First-principles data

[r2SCAN meta-GGA] WN (space group Pm-3m), C bound to the N vacancy, C at a site neighboring 4 W (remark: not checked against measurements): ZPE-uncorrected E_bind(C_i–vacancy) with attraction taken as positive = 1.09 eV, interstitial C–vacancy binding energy including zero-point energy (positive = attractive) = 1.09 eV
[HSE06 on r2SCAN geometries] amorphous In-Ga-Zn-O (In:Ga:Zn = 3:1:1), O atom (bonded to 4 In; 3.00 Å from the defect) at an O vacancy holding one H (charge -1; as H on metal; the missing O was bonded to 2 In, 1 Ga and 1 Zn; nearest metals Zn at 2.0 Å, Ga at 2.1 Å, In at 2.3 Å, In at 2.5 Å and In at 3.2 Å) (remark: such values missed their lab check; a learned potential made the glass; it may ionize in a larger cell; metals trap two of the electrons, and in HSE06 such forms are almost never as stable as charge +1): C_Q(¹⁷O) = 3.06 MHz
[ωB97M-V/SMD//B3LYP-D4] breaking of the Ge-O bond by HF(aq) in germanium silicate modeled as the cluster GeF3-OSi(OH)3, extra explicit H2O: 3, etchant: 1 M, path: second alternative to the lowest found, mechanism: associative (remark: this method missed its lab check; rough, as a constrained structure stands in for a saddle): Gibbs energy of activation at 25 °C taken as the largest increase from the reactants or any preceding minimum = 42.2 kJ/mol
[LAK on r2SCAN geometries] amorphous In-Ga-Zn oxide (In:Ga:Zn = 2:1:3), In atom (bonded to 6 O; 3.81 Å from the defect) at an O vacancy (charge +2; the missing O was bonded to 3 In and 1 Zn; nearest metals In at 2.2 Å, Zn at 2.4 Å, In at 2.4 Å, In at 2.5 Å and Zn at 2.8 Å) (remark: such values missed their lab check, which had only other elements; a learned potential made the glass): ¹¹⁵In NMR quadrupolar coupling parameter C_Q = -106 MHz
[r2SCAN ΔSCF on r2SCAN+rVV10 geometries] (101) surface of α-cristobalite SiO2 with a single-silanol density of 4.9 nm⁻², C atom (in C6H16HfN2; bonded to 3 H and N; one of 2 alike) of the adsorbed product of the step O-H* + O-Hf(NEtMe)3* → (O)2Hf(NEtMe)2* + HNEtMe (earlier: Hf(NEtMe)4 binds at O-H and loses NEtMe as HNEtMe), areal coverage of 0.61 per square nanometer (remark: not checked against measurements; the product may have lower forms): core-level shift of C 1s, referenced to C bonded to 3 H and N in isolated Hf(NEtMe)4, mean of 4 such atoms = 0.42 eV, initial-state C 1s binding energy shift vs. C bonded to 3 H and N in gas-phase Hf(NEtMe)4, mean of 4 such atoms = 0.74 eV, final-state effect on the carbon 1s binding-energy shift relative to carbon bonded to 3 H and N in gas-phase Hf(NEtMe)4, averaged over 4 such sites = -0.32 eV
[PBEsol ΔSCF on r2SCAN geometries] 4H-SiC, oxygen-nitrogen pair (O_C–N_C), 4H polytype, charge -1, on the C site with 4 Si at 1.89 Å and the C site with 4 Si at 1.88 to 1.90 Å, atom: N with 3 Si at 1.74 to 1.79 Å, part of the defect (remark: such values missed their lab check): N 1s core-level binding energy shift relative to substitutional N on the C site in charge state +1 = -2.35 eV
[HSE06 hybrid DFT] SiO2 layer on the (001) surface of silicon, added F atom (bonded to 1 Si at 1.58 Å; 3.0 Å into the amorphous SiO2 from the interface) at a regular Si-Si bond with added 2 F (charge 0; 1.1 Å into the amorphous SiO2 from the interface) in a stack (remark: one small model of the interface; atoms move off their sites): ground-state intrinsic atomic orbital (IAO) charge on the fluorine atom = -0.54 e
[binary-encounter-Bethe (BEB) theory on G0W0 levels//ωB97X-D3(BJ)] gaseous GaCl2(OSiH3), name: dichloro(siloxo)gallium (remark: not checked against measurements): k_iz (Maxwellian, T_e = 2 eV) = 2e-16 m³/s, k_iz (Maxwellian, T_e = 3 eV) = 2.2e-15 m³/s, k_iz (Maxwellian, T_e = 5 eV) = 1.7e-14 m³/s, k_iz (Maxwellian, T_e = 10 eV) = 9.7e-14 m³/s